Simulation summary

| Crystal | Space group | Case | Theory | Result |
|---|---|---|---|---|
| ordered Rb0.5Li0.5O | C2/m | - | r2SCANh | computed direct band gap 4.17 eV; computed band-gap energy (incl. SOC) 4.17 eV; calculated density 3.68 g/cc |
| InVO2 | C2/m | - | r2SCAN | modulus of rigidity (G) 53 GPa; modulus of elasticity in tension 139 GPa |
| Ga7P7H3Cl3 | Cm | - | HSE06 | computed bandgap 2.8 eV |
| Ag2BiBr2F3 | P-1 | - | HSE06 | computed bandgap 3.0 eV |
| Fe5Sn3 | P63/mcm | - | r2SCAN | total magnetic moment per atom 1.1 Bohr magnetons per atom |
| Nb11MnSi24 | C222 | - | PBEsol | K_0 188 GPa |
| Sc2CO | R-3m | - | r2SCAN | calculated density 4.09 g/cc; cohesive energy 6.75 eV per atom; DOS at E_F 0.022 per eV per atom |
| BaLu2Hf4S12 | P-1 | - | a fit to the RPA's screening (on r2SCAN's bands) | inverse screening length μ 1.26 Å⁻¹ |
| (10-10) CaTe surface | P63/mmc | - | r2SCAN+rVV10 | E_vac − E_VBM 5.3 eV |
| Cs2CoO4 | Pnma | - | r2SCAN | computed direct band gap 0.61 eV |
| VMo2Si6 | Immm | - | OFR2 | computed bandgap 0.0 eV |
| RbY7Te20 | Cmcm | - | r2SCAN+rVV10 | computed bandgap 0.0 eV |
| K6NiPtH2S4O12Cl4 | Cm | - | r2SCAN | E_form -1.6 eV per atom |
| Al4Si4C7 | R-3m | - | r2SCAN | calculated density 3.10 g/cc; E_hull (compound itself excluded from the hull) 75 meV/atom; cohesive energy 5.94 eV per atom |
| InSbSe | P3m1 | elements: metals | r2SCANh | energy cost of the most favourable interchange of two atoms of different species 2.78 eV |
| ordered Mg0.75Zn0.25Te | I-42m | Sb on the Te site | r2SCAN+rVV10, against HSE06's band edges | donor depth below E_c 2.48 eV; E_A − E_V of the dopant 1.00 eV; deepest defect transition level, from the nearer of the VBM and CBM 1.00 eV |
| Ni5SiTe2 | I4/mmm | - | r2SCAN | E_form -0.3 eV per atom |
| LiPt5Cu3 | Pmmm | - | r2SCAN | calculated density 15.83 g/cc; E_hull (compound itself excluded from the hull) 71 meV/atom; cohesive energy 4.86 eV per atom; DOS at E_F 0.70 per eV per atom |
| Lu2O2Se | P63/mmc | - | r2SCAN+rVV10 | K_0 133 GPa |
| Na2ZnSiSe4 | P4/nbm | - | r2SCAN+rVV10 | calculated density 4.25 g/cc; E_hull (compound itself excluded from the hull) 48 meV/atom; cohesive energy 3.36 eV per atom |
| Sc3BO2 | P63/mmc | - | r2SCAN | K_0 156 GPa |
| Ti5Ge4N3 | R-3m | (0001) surface | r2SCAN | surface energy per unit area 1.1 J/m^2 |
| Cs2ZnSnSe4 | P42/mcm | - | r2SCAN+rVV10 | calculated density 5.18 g/cc; E_hull (compound itself excluded from the hull) 40 meV/atom; cohesive energy 3.19 eV per atom |
| LiAlTi2O6 | R3 | - | HSE06 | computed direct band gap 5.02 eV |